First-principles data

r2SCAN+rVV10 predicts that the reaction CH3* + H* → CH4(g) (recombinative desorption) at two top atoms that face each other across a trough (Ga-CH3 and P-H) on otherwise bare GaP(110) surface (1.25 nm² cell) (remark: this method missed its lab check on barriers) has an Ea of 1.26 eV and a back-reaction barrier from the surface-bound products of 1.72 eV. r2SCAN ΔSCF on r2SCAN+rVV10 geometries gives a W atom (bonded to 6 C) of intact adsorbed W(CO)6 on clean m-HfO2(-111) (coverage 0.76 per nm²) (remark: its lab check passed, but had no case like this; its calibration, in a metal, may not carry over; less sure for a transition metal in a compound) a W 4f7/2 binding energy (referenced to the vacuum level of the adsorbate-free surface, calibrated to one measured line) of 36.60 eV. r2SCAN+rVV10 gives a 3-atom Co cluster on TiN(111) with a complete O overlayer continuing the N sublattice and H on a third of the O (unreacted with the surface) (remark: this method missed its lab check; rests on an intact structure that is metastable against reacting with the surface; an idealized termination) an E(heaped or upright) − E(flat-lying) of -0.53 eV. B2GP-PLYP-D3(BJ)//ωB97X-D3(BJ) gives the gas-phase dissociative ionization e⁻ + CrCp(CO)(NO) → CrCp(NO) + CO⁺ + 2 e⁻ (remark: not checked against measurements; a ground state's spin is unsure; spin-contaminated) a thermodynamic threshold (T = 0 K) of 15.27 eV. harmonic transition-state theory on r2SCAN+rVV10//rev-vdW-DF2 gives CH2NHC* → CHNHC* + H* on Co/Si-terminated CoSi2(110) (remark: the same calculation in rev-vdW-DF2 missed its lab check on barriers) a log10 of the forward rate constant in s⁻¹ at 200 °C of 9.5, a log10 of the forward rate constant in s⁻¹ at 300 °C of 10.1, a log10 of the forward rate constant in s⁻¹ at 400 °C of 10.6 and a log10(k_rev/s⁻¹) at 300 °C, per site at unit coverages of 8.3. PBEsol on HSE06 geometries gives interstitial Pt in wurtzite GaN (P63mc) (charge +1, spin 1/2, about C1 symmetry, nucleus: Ga with 4 N at 1.89 to 2.10 Å and 1 Pt at 2.45 Å, 2.45 Å from the atom with the most spin) a spin-up minus spin-down electron count in the atom's Voronoi cell of 0.007 electrons. HSE06 gives C on Si's site next to a vacancy of Si in α-quartz SiO2 (P3221) (in its lowest form at each charge) (remark: depends on the cell's size; not checked against measurements) an Ω_rel at q = 0 of -44.7 Å³, a slope of the defect formation energy versus biaxial strain in the (001) plane (tensile positive) for charge state 0 of 29 meV/%, a strain derivative of the defect formation energy for uniaxial stress along [100] (tensile strain positive), charge state 0, minimum over defect orientations of -64 meV/% and a highest slope of formation energy vs. tensile strain among defect orientations, uniaxial stress along [100], charge 0 of 165 meV/%. r2SCAN+rVV10 predicts that the reaction N-H* + SiH2(NMe2)2 → N-SiH2(NMe2)* + HNMe2 (first ligand exchange) on β-Si3N4(0001) with 6.0 NH2 and 6.0 NH per nm² (1.50 nm² cell) (remark: this method missed its lab check on barriers; a higher saddle may lie on the way) has a reaction barrier with respect to the adsorbed initial state of 1.15 eV, a transition-state energy relative to the separated reactants of 0.60 eV, a back-reaction barrier from the surface-bound products of 1.20 eV and an overall ΔE‡ including the desorption step (greatest rise from any state to any that follows it) of 1.15 eV.